Simulation summary

Q: What does LDA give for Pb2Ge2SeS2Te3 (Cm, no. 8)?
A: The E_f is -0.15 eV atom⁻¹.

Q: What does PET-OMAD-S (machine-learned potential) give for Ta5NbC6 (C2/m, no. 12)?
A: The E_f is -0.68 eV atom⁻¹.

Task: estimate the MS2 result for AgSbS3 (C2/m, no. 12) (remark: doubtful: it includes the strain energy of another functional's geometry).
Answer: E_f -0.01 eV atom⁻¹

Task: estimate the GGA-PBEsol result for ZrSnO4 (I41/a).
Answer: E_f -2.59 eV atom⁻¹

Task: estimate the PBEsol+D3(BJ) result for Sb4Se3S3 (P2/m, no. 10) (remark: doubtful: it includes the strain energy of another functional's geometry).
Answer: E_f -0.31 eV atom⁻¹

Task: estimate the PET-OMat-S (machine-learned potential) result for CsZnBr3 (P6_3/mmc, no. 194).
Answer: E_f -1.38 eV atom⁻¹

Q: What does GGA-PBEsol give for TaNb2Co8Al (Cm)?
A: The E_f is -0.28 eV atom⁻¹.

Q: What does MACE-MPA-0 (machine-learned potential) give for AlIn3O6 (R3, no. 146)?
A: The E_f is -2.04 eV atom⁻¹.

Q: What does GGA-PBE give for Cu2CdSnO4 (C2/m) (remark: doubtful: it includes the strain energy of another functional's geometry)?
A: The E_f is -1.00 eV atom⁻¹.

Task: estimate the SevenNet-l3i5 (machine-learned potential) result for Zr2Ti2VN5 (Imm2).
Answer: E_f -1.53 eV atom⁻¹

Q: What does GGA-PBEsol give for HfZr2Si3N8 (P1, no. 1)?
A: The E_f is -1.26 eV atom⁻¹.

Q: What does r²SCAN give for PdPtF6 (R-3, no. 148) (remark: doubtful: it includes the strain energy of another functional's geometry)?
A: The E_f is -1.39 eV atom⁻¹.